Q: What does r2SCAN+rVV10 with PBEsol's Born charges and ε∞ give for the perovskite modification of SrTiO₃ ((001) film clamped to the lattice of SrMoO3, space group Ima2, pseudocubic axes a ≤ b, single domain at 0 K and fixed strain) (remark: this method missed its lab check; the cell is polar, so this may be a frozen ferroelectric's response; omits the quantum motion that keeps real SrTiO3 non-polar)?
A: The lowest principal static permittivity is 49.8, the middle principal static permittivity is 112 and the highest principal static permittivity is 118.

Task: estimate the r2SCAN+rVV10 result for the reaction tBuCOOH → C5H10O2(CH3)* (in which the surface's Si-C bond parts, with what it took from the surface in brackets; tBuCOOH = pivalic acid) on SiOCH, modeled as methylated amorphous SiO₂ with 2.8 Si-CH₃ and 1.4 OH per nm² (cell footprint 1.45 nm²) (remark: one patch of a glass that a learned potential made; the slab may have a lower form).
Answer: Bader charge of the reacting Si atom at the transition state 3.28 e and Bader charge of the reacting O atom at the transition state -1.40 e

Task: estimate the r2SCAN+rVV10 result for Mo/1H-MoS₂ free-standing monolayer with two adjacent top-face S monovacancies (one Mo atom) (initial adsorption site, atom arriving from below).
Answer: Bader charge of Mo 0.93 e, Hirshfeld moment of Mo 3.54 μB, net spin moment 4 μB, shortest Mo-S distance 2.39 Å and shortest Mo-Mo distance 2.88 Å

Q: What does HSE06 ΔSCF on r2SCAN+rVV10 geometries give for an N atom (in C3H8HfN; bonded to 2 C and Hf) of the adsorbed product of the step O-H* + (O)2Hf(NEtMe)2* → (O)3Hf(NEtMe)* + HNEtMe (earlier: Hf(NEtMe)4 binds at O-H and loses NEtMe as HNEtMe, then the grafted group loses NEtMe as HNEtMe to another O-H) on hydroxylated monoclinic HfO₂(1̄11) surface (2.3 terminal OH/nm², 2.3 bridging OH/nm²) (surface coverage 0.76 nm⁻²) (remark: its lab check passed, but had no case like this; the product may have lower forms)?
A: The core-level N 1s binding energy (from the vacuum level of the adsorbate-free surface, calibrated to one measured line) is 402.91 eV.

Task: estimate the ωB97X-D3(BJ) result for gaseous SeF4 (name: selenium tetrafluoride).
Answer: Hirshfeld charge on the Se atom 0.69 e, least positive Hirshfeld charge on one F atom -0.23 e and most positive Hirshfeld charge on one F atom -0.12 e

Task: estimate the PBE0-D3(BJ)//ωB97X-D3(BJ) result for the gas-phase ion-pair formation e⁻ + Ta(NEt2) → Ta⁻ + NEt2⁺ (rearranged) + e⁻ (remark: not checked against measurements; an atom's spin-orbit lowering may be too small).
Answer: thermochemical threshold energy at 0 K 8.55 eV

Q: What does rev-vdW-DF2 give for the reaction SiCH3* → CH3* + Si* on Si-terminated tetragonal MoSi2(112)?
A: The C-Si distance in the transition state (breaking bond) is 2.12 Å, the magnitude of the transition state's imaginary frequency (rigid slab) is 176 cm-1, the net Bader charge on the adsorbate in the transition state is -0.14 e and the zero-point correction to the forward barrier is -0.05 eV.

Task: estimate the transition-state theory on HSE06-D3(BJ)//r2SCAN+rVV10 result for the reaction Si2H5* + H* → SiH2* + SiH4(g) (elimination from an adsorbed fragment; the group's SiH3 leaves with the other site's H) at two neighbouring rebonded atoms at a step's foot (Si-Si2H5 and Si-H) on otherwise H-covered Si(001)-2×1 with rebonded SB steps (4.73 nm² cell) (remark: not checked against measurements).
Answer: log10 of the rate constant of crossing the barrier in s⁻¹ (400 °C) -7.4, log10 of the rate constant of crossing the barrier in s⁻¹ (600 °C) -3.0, log10 of the rate constant of crossing the barrier in s⁻¹ (800 °C) -0.2 and log10 of the rate constant of crossing the barrier in s⁻¹ (1000 °C) 1.6

Task: estimate the ωB97M-V//ωB97X-D3(BJ) result for gas-phase fragmentation of the PO(OH)₂⁻ anion to PO(OH)⁻ and neutral OH (remark: not checked against measurements).
Answer: dissociation energy at 0 K 4.47 eV

Q: What does ωB97M-V//ωB97X-D3(BJ) give for the gas-phase dissociation Rh(dmae)2⁻ → Rh(dmae)⁻ + dmae (dmae: 2-dimethylaminoethoxo) (remark: not checked against measurements; a ground state's spin is unsure)?
A: The dissociation energy at 0 K is 4.85 eV.

Q: What does B3LYP-D4/C-PCM give for the third transition state in the aqueous cleavage of the Ti-O bond of Ti(OH)3-OSi(OH)3 (a cluster model of a silicate of Ti) by HF (3 further explicit waters, etchant at 1 mol/L, a path on which the metal first binds the new group; at this point: Ti-O breaks)?
A: The Ti-O distance (bond to the leaving group) is 2.832 Å and the magnitude of the imaginary frequency is 80 cm-1.

Q: What does rev-vdW-DF2//r2SCAN+rVV10 give for the reaction Ti(NMe2)3* → Ti(NMe2)2* + NMe2* (further dissociation; following Ti(NMe2)4 → Ti(NMe2)3* + NMe2*; the grafted Ti is bonded to three Ir of the surface) on Ir(111) clean surface (cell cross-section 1.02 nm² parallel to the surface) (remark: not checked against measurements)?
A: The reaction energy is 0.75 eV.